DFT results

| compound | case | functional | remark | result |
|---|---|---|---|---|
| HCHO adsorbed on bare C54-TiSi2(001) | coverage 0.64 per nm², intact | optB88-vdW | not checked against measurements; the thin slab distorts; the surface is metastable, as it has a lower form | ΔE_ads (negative means binding) -2.37 eV |
| HfBr4 adsorbed on amorphous Si3N4 with 4.3 NH2 and 4.3 NH per nm² | coverage 0.86 per nm², intact | RPBE-D3//r²SCAN+rVV10 | not checked against measurements; one small patch, and a learned potential made the glass; the surface is metastable, as it has a lower form; at best metastable, as a reacted form is lower in r2SCAN+rVV10 | ΔE_ads (negative means binding) -1.86 eV |
| HBr adsorbed on GaN(0001), with OH on three in four of the top Ga atoms and H2O on the rest | coverage 0.95 per nm², intact | rev-vdW-DF2//r²SCAN+rVV10 | not checked against measurements; the slab has an unscreened polarization field; the surface is metastable, as it has a lower form; at best metastable, as a reacted form is lower in r2SCAN+rVV10 | ΔE_ads (negative means binding) -0.21 eV |
| BCl3 on mono-H-terminated Si(100)-(2×1), both dimer atoms carrying one H each | undissociated, 0.85 molecules/nm² | RPA+rSE@PBEsol//r²SCAN+rVV10 | not checked against measurements | ΔE_ads (negative means binding) -0.27 eV |
| cyclic adsorbate cyclo[C(CHCH3)CHCHCHCH] on a Ru(0001) slab | - | optB88-vdW//rev-vdW-DF2 | the same calculation in rev-vdW-DF2 missed its lab check | binding energy to the surface (negative if bound) -3.57 eV; formation energy relative to CH4(g) and H2(g) 4.65 eV |
| Hf(NMe2)4 adsorbed on hydroxylated monoclinic HfO2(-111), with 2.3 terminal OH, 2.3 bridging OH and 2.3 H2O per nm² | undissociated, 0.76 molecules/nm² | r²SCAN+rVV10 | not checked against measurements; at best metastable, as a reacted form is lower in r2SCAN+rVV10; a bond of the surface opens | ΔE_ads (negative means binding) -1.74 eV |
| MoF5 adsorbed on Si-terminated tetragonal MoSi2(112) precovered with 7.3 H per nm² | 1.24 nm² cell | r²SCAN+rVV10//rev-vdW-DF2 | the same calculation in rev-vdW-DF2 missed its lab check on clean surfaces; the surface itself rearranges; the layer rearranges into a higher form than its reference, and a lower one may exist | binding energy to the surface (negative if bound) -2.99 eV; E_ads − E_ads(clean surface), positive if weaker 0.43 eV |
| SiMe2(OMe)2 adsorbed on α-cristobalite SiO2(101) with 4.9 single silanols per nm² | undissociated, 0.61 molecules/nm² | ωB97M-V//r²SCAN+rVV10 | the same calculation in r2SCAN+rVV10 missed its lab check | ΔE_ads (negative means binding) -1.06 eV |